compound & space group & functional & heat of formation [eV/atom] \\
\hline
BaCuAlSi₂S₇ & P6₁, No. 169 & r2SCAN & -1.14 \\
HoPtAl₂ & Cmcm, No. 63 & r2SCAN & -1.09 \\
Y3C5 & P4/mmm & r2SCAN & -0.36 \\
Ti₅WOsB₆ & C2/m, No. 12 & r2SCAN & -0.89 \\
Zr2Ta3Si & P63/mmc & r2SCAN & -0.21 \\
Ni₃ZnAl₆ & P3̄m1, No. 164 & r2SCAN & -0.47 \\
La₂Ru₂Si₂O & P4̄m2, No. 115 & PBEsol & -1.32 \\
TiTa₃C₂ & P2₁/c, No. 14 & r2SCAN & -0.69 \\